First-principles data

magnesium cadmium sulfide (Mg₃CdS₄) in R3m, ε_biaxial = -1.5%, strain plane (111) | WC | theoretical maximum gap around the Fermi energy 2.584 eV | theoretical highest occupied to lowest unoccupied eigenvalue gap 2.584 eV
tungsten sulfide (WS₂) in P6₃/mmc, isolated sheet, 2-layer | rev-vdW-DF2 | electron effective mass 0.62 m_e
zirconium titanium oxide (ZrTiO₄) in I4̄m2, (100) surface, 3.9 Å thick layer | DFT (PBEsol) | CBM depth below vacuum 3.68 eV
ScAlN2 in P3m1, (11-20) surface, 8.3 Å film | SevenNet-0 (machine-learned potential) | surface energy per unit area 1.21 J/m2
Pd₃Zn intermetallic in P6₃/mmc, (0001) surface, 6.8 Å thick layer | PW91 | work function 5.00 eV
manganese nickel fluoride (MnNi₃F₈) in P2/m, neutral antisite Mn on the Ni sublattice (site 1 of 2), simulation box of 24 atoms | DFT (PBEsol) | total spin magnetic moment of the cell 3.003 Bohr magnetons | largest single-site spin moment (m_max) 4.426 Bohr magnetons
Al3GaO6 in R3 | DFT (PBEsol) | highest Gamma-point phonon wavenumber of the calculated cell 716.3 cm^-1 | excess enthalpy over a mechanical mixture of R3̄c Al₂O₃ and R3̄c Ga₂O₃ 4.701 meV/atom
Si2CGe in P3m1, neutral Ge vacancy (site 2 of 2), 32-atom cell | BLYP | density of electronic states g(E) within roughly 0.4 eV on either side of the Fermi level 0.146 states/eV per atom
IrCoCuAl₃ intermetallic in P4mm, substitutional Si impurity at the Al site (next to 4 Cu and 4 Ir), site fraction 1/12 | r2SCAN meta-GGA | lattice parameter a 2.924 angstrom | c lattice constant 8.789 angstrom | average distance from the dopant site to its 8 nearest neighbors 2.514 angstrom | change in average atomic volume -0.583 %
CdCr₂Se₄ spinel, neutral Se self-interstitial, 28-site supercell, all Δμ = 0 relative to the elemental phases | DFT (PBEsol) | defect formation enthalpy ΔHf 1.65 eV
ScNbS₂Se₂ in C2/m, isolated sheet, 2-layer | DFT-LDA | theoretical band-gap energy 0.00 eV
zinc oxide (ZnO), slab model of the (110) surface, approximately 10 Å thick, with Cd on the outermost Zn sites | HSE06@PBE | theoretical minimum vertical band gap 1.793 eV